Computed values

r2SCAN predicts that MgMn2NP [Cmcm] has a volume of 11 Å³ per atom.
PBEsol gives InGaB2P4 [P1] (remark: doubtful: the gap is so narrow that the bands may be crossed or inverted) a theoretical band gap of 0.1 eV.
PBEsol+DMFT gives CaMnSb2 [P4/nmm] (+3% biaxial strain in the (001) plane, other dimensions held) a largest lasting moment of a d shell in the paramagnet of 4.686 μB and a largest instantaneous moment of a d shell of 4.723 μB.
r2SCAN gives SrZn2Ga2 [P4/nmm] a formation energy of -0.4 eV per atom.
vdW-DF-cx gives MgSnGeO5 [C2/c] (remark: doubtful: it includes the strain energy of another functional's geometry) a formation energy of -2.0 eV per atom.
PBEsol gives Ti3Te4 [R-3] a formation energy of -0.7 eV per atom.
PBEsol predicts that anti-CdI2-type dititanium oxide (-2% uniaxial strain along [1-100]) has a volume of 12 Å³ per atom.
PET-OMat-S (machine-learned potential) gives Ba6AlPbSb [P-6] (remark: without LO-TO splitting) a highest zone-center phonon frequency of 166 cm⁻¹.